Calculated properties

ordered Cd$_{0.75}$Zn$_{0.25}$S$_{0.75}$Se$_{0.25}$ [R3m, #160] (under biaxial strain of +0.8% in the (10-10) plane) was studied in PET-OMat-S+D3(BJ) (machine-learned potential), where its ΔE vs. the undeformed cell equals 0.877 meV per atom and its mean in-plane normal stress in the tension-positive convention equals 0.696 GPa.
Within PET-OMat-S (machine-learned potential), HfMn6Sn6 [P6/mmm] (+0.75% biaxial strain in the (0001) plane) is found to have a ΔE vs. the undeformed cell of 1.383 meV per atom and a mean in-plane normal stress in the tension-positive convention of 1.659 GPa.